Calculated properties

Within LDA, BeZn3Te4 (P-4m2) is found to have a mean electronic relative permittivity of 8.780, a long-wavelength refractive index (mean over directions) of 2.963 and a birefringence (extraordinary less ordinary index) of -0.015.
rhombohedral Ti4ZrMo3C4 (R3m) was studied in r2SCAN, where its formation energy equals -0.50 eV per atom.
CaMgBi (I4/mmm) was studied in BEEF-vdW, where its volume equals 29.3 Å³ per atom.
tetragonal AgGa3As2Te2 (P-4m2) was studied in r2SCAN, where its volume equals 26.5 Å³ per atom.